DFT results

MgZn5P (space group P4/mmm) was studied in GGA-PBE, where its calculated band gap E<sub>g</sub> equals 0.00 eV.